SevenNet-l3i5+D3(BJ) (machine-learned potential) run on BaSrCa2Sn2 (Pmn21, no. 31) finished: atomic volume = 36 Å^3/atom
HSE06 run on Li2YO6I (R-3, no. 148), at a pressure of 4 GPa finished: calculated Eg^dir = 5.218 eV
HSE06 run on Si2N2O (Cmc21), -4.5% biaxial strain in the (010) plane finished: calculated Eg^dir = 7.414 eV
rVV10 run on FeGa2O4 (P-3m1) finished: elastic stiffness coefficient c13 = 67.12 GPa, elastic stiffness coefficient c33 = 89.14 GPa, elastic stiffness coefficient c44 = 36.39 GPa, max. atomic spin moment ms = 3.646 μ_B, Poisson's ratio νH in the Hill approximation = 0.308
PET-OMAD-S (machine-learned potential) run on YHfB4 (P6/mmm), 1 + 1 superlattice finished: isotropic shear modulus μ (Hill approximation) = 170.1 GPa, VRH-averaged elastic modulus E = 394.2 GPa, elastic stiffness coefficient c11 = 440.9 GPa, elastic stiffness coefficient c12 = 46.51 GPa, elastic stiffness coefficient c13 = 110.0 GPa, elastic stiffness coefficient c33 = 321.6 GPa
EAM (force field) run on PtNi5 (Cmmm, no. 65) finished: min. optical phonon freq. at Γ (imag. as negative) = 133.4 cm^-1
PET-MAD-S 1.6 (machine-learned potential) run on IrPdCuGa (F-43m, no. 216), (001) plane strained biaxially by +2%, remaining dimensions unchanged (remark: without LO-TO splitting) finished: highest Γ-point phonon frequency = 200 cm^-1
PBEsol run on NdCoSi3 (I4mm, no. 107) finished: net magnetic moment μ = 0.6 μ_B/atom